According to HSE06 hybrid DFT, Ru2SiSe4 (Fd-3m, #227) has a calculated bandgap energy of 0.0 eV. According to HSE06 hybrid DFT, InAc2Se4Br (Pbam, #55) has a calculated bandgap energy of 1.5 eV. At the r2SCAN+rVV10 level, LuBiTe3 (R3m) shows a calculated bandgap energy of 1.3 eV. According to HSE06 hybrid DFT, Ba2AgAuAs2 (P-3m1) has a calculated bandgap energy of 0.0 eV. According to HSE06 hybrid DFT, Ba7Gd2O10 (barium gadolinium oxide) (R-3m, #166) has a calculated bandgap energy of 3.4 eV. According to r2SCAN+rVV10, NiC4Bi2 (P21/m, #11) has a calculated bandgap energy of 0.0 eV. At the HSEsol level, LiCd2AlS4 (lithium cadmium aluminum sulfide) (Pm, #6) shows a calculated bandgap energy of 2.6 eV. According to HSE06 hybrid DFT, Ba2LuBeO3(BO3) (Cm) has a calculated bandgap energy of 5.8 eV. At the r2SCAN+U+rVV10 level, MnPO4 (P21/c) shows a calculated bandgap energy of 1.1 eV. At the HSE06 hybrid DFT level, AgSc3Ru2Te3 (silver scandium ruthenium telluride) (Imm2, #44) shows a calculated bandgap energy of 0.3 eV. At the r2SCAN+rVV10 level, KTl5S3 (potassium thallium sulfide) (Pnma, #62) shows a calculated bandgap energy of 1.1 eV. According to r2SCANh, HgCdO2 (mercury cadmium oxide) (R-3m, #166) has a calculated bandgap energy of 1.7 eV.